Crystal, Symmetry, Case, Theory, Remark, Result
orthorhombic Fe2GaY2, Immm, -, PBEsol+DMFT, -, highest long-lived on-site d-electron moment in the paramagnetic (PM) phase 1.308 μ_B; maximum instantaneous local moment of a d shell 2.151 μ_B; m*/m_band 2.624
L12 Pd3Pt, Pm-3m, -, HSE06, -, atomic volume 14.9 Å³/atom
rhombohedral ClCsHRb, R3m, "(0001) in-plane biaxial strain of +1.6%, no out-of-plane cell relaxation", LC-ωPBE, -, calculated smallest direct gap 9.660 eV; E_strain 1.396 meV/atom; average of the two in-plane principal stresses (tension taken as positive) 0.386 GPa
trigonal CdMgO3Zn, P3m1, under uniaxial strain of -0.75% in the [1-100] direction, HSE06, -, calculated smallest direct gap 1.990 eV
trigonal CrSe2Ti, P-31m, -, LDA, -, magnetic moment per atom 0.39 μB/atom
CdZn5Te6, R3m, -, r²SCAN+rVV10, -, hole eff. mass (directional harmonic avg.) 0.335 m_0
tetragonal C2SiTa2V, I4mm, -, PBEsol, -, elastic modulus C33 374.1 GPa; elastic modulus C44 73.23 GPa; Voigt-Reuss-Hill Poisson ratio ν_VRH 0.272; polycrystalline P-wave velocity 6.054 km s⁻¹; transverse acoustic velocity vT in polycrystalline form 3.387 km s⁻¹; θD from the mean sound velocity 477.6 K
tetragonal MgSc2Ti, P4/mmm, -, MACE-MPA-0 (machine-learned potential), doubtful: it relaxed to a cell whose proportions differ from the given one's by over 8%, minimum optical phonon frequency ω_min at the Γ point (imaginary modes negative) 129.6 cm^-1